DFT results

Within r²SCAN+rVV10, a perovskite-type SrTiO$_{3}$/SrZrO$_{3}$ superlattice with (110) interfaces (layer thicknesses of 1 and 3 cation planes, stress-free P21 structure) (remark: not checked against measurements) is found to have a proportion of the valence band edge derived from oxygen states of 0.96, a Ti weight at the conduction band minimum (CBM) of 0.68, a Zr weight at the conduction band minimum (CBM) of 0.22 and an O weight at the conduction band minimum (CBM) of 0.05.
perovskite-phase CaTiO$_{3}$ with Ba occupying 6 of the Ca sites and Zr occupying 6 of the Ti sites in 8 formula units (single stress-free SQS cell, P1) was studied in r²SCAN+rVV10 (remark: not checked against measurements), where its proportion of the valence band edge derived from oxygen states equals 0.98, its Ti weight at the conduction band minimum (CBM) equals 0.61, its Zr weight at the conduction band minimum (CBM) equals 0.28 and its O weight at the conduction band minimum (CBM) equals 0.06.
Within r²SCAN+rVV10, perovskite-phase BaTiO$_{3}$ with La occupying 3 of the Ba sites and Al occupying 3 of the Ti sites in 8 formula units (single stress-free SQS cell, Cm) (remark: not checked against measurements) is found to have a proportion of the valence band edge derived from oxygen states of 0.97 and a Ti weight at the conduction band minimum (CBM) of 0.95.
Within r²SCAN+rVV10, magnesium- and tungsten-doped TiO$_{2}$ anatase (1 Mg and 1 W in place of titanium in 16 formula units) (stress-free Pmm2 phase, lowest-energy configuration sampled) (remark: not checked against measurements) is found to have a proportion of the valence band edge derived from oxygen states of 0.96 and a Ti weight at the conduction band minimum (CBM) of 0.96.